Computed values

MgCdZnO<sub>3</sub> in P2/m, neutral vacant Zn site (VZn) (site 1 of 2), 24-atom cell, from the pure elements / r2SCAN+D3(BJ) / formation enthalpy 4.29 eV
LaPtPdIn in P63mc, (10-10) surface, 8.0 Å film / r2SCAN meta-GGA / surface formation energy 1.37 J m-2
Ti<sub>2</sub>V<sub>2</sub>GeSi in P4mm / r2SCAN meta-GGA / a 3.548 Å / c 6.986 Å
SnGe in Cm / DFT-LDA / DOS near E<sub>F</sub> (about ±0.4 eV) 0.097 states/eV per atom
Ge<sub>8</sub>S<sub>3</sub>Se<sub>4</sub>Te in Pm / HSE06 hybrid DFT / computed largest energy gap near the Fermi level 1.359 eV / computed occupied-unoccupied gap 1.359 eV
Pb<sub>2</sub>Sb<sub>2</sub>O<sub>4</sub>ICl in Amm2 / MS0 / average electron effective mass 0.43 m₀
Mg<sub>2</sub>Cd<sub>5</sub>ZnS<sub>8</sub> in Cm, neutral Zn-on-Cd antisite (ZnCd) (site 1 of 5), 32-atom cell / DFT (PBEsol) (remark: doubtful: it relaxed to a cell whose proportions differ from the given one's by over 8%) / computed largest energy gap near the Fermi level 1.641 eV / computed occupied-unoccupied gap 1.641 eV
Ti2Ir in I4/mmm, neutral Ir vacancy, 27-atom cell, Ir-rich / DFT-LDA (remark: doubtful: it includes the strain energy of another functional's geometry) / formation enthalpy 3.43 eV